DFT results

With TASK, we obtain for a Ga dangling bond (backed by three N) with Ge in place of the Ga near the interface of Si3N4 on the polar faces of Al0.25Ga0.75N (0.6 Å into the Al0.25Ga0.75N from interface 1, the metal face, (0001), of Al0.25Ga0.75N against Si3N4) (remark: one site in one model; one charge is only metastable; the carrier is trapped on other atoms nearby; the same calculation in HSE06 missed its lab check) an E_t − E_v (0/-1), Al0.25Ga0.75N of 3.80 eV and an E_t − E_v (-1/-2), Al0.25Ga0.75N of 4.07 eV.